| crystal | space group | functional | result |
|---|---|---|---|
| CuAgZn6 | Pmm2, No. 25 | r2SCAN | stiffness coefficient c11 199 GPa; stiffness coefficient c12 81.2 GPa; stiffness coefficient c13 73.1 GPa; stiffness coefficient c22 149 GPa; stiffness coefficient c23 81.6 GPa; stiffness coefficient c33 159 GPa |
| Sr2MgBiSb | Cmc21 | r2SCAN+rVV10 | stiffness coefficient c11 79.5 GPa; stiffness coefficient c12 26.0 GPa; stiffness coefficient c13 23.8 GPa; stiffness coefficient c22 59.7 GPa; stiffness coefficient c23 22.6 GPa; stiffness coefficient c33 32.6 GPa |
| VMoRu2 | P4/mmm, No. 123 | r2SCAN | stiffness coefficient c11 461 GPa; stiffness coefficient c12 158 GPa; stiffness coefficient c13 220 GPa; stiffness coefficient c33 403 GPa; stiffness coefficient c44 111 GPa; stiffness coefficient c66 82.4 GPa |
| As2S3 | C2/m, No. 12 | r2SCAN+rVV10 | stiffness coefficient c46 1.4 GPa |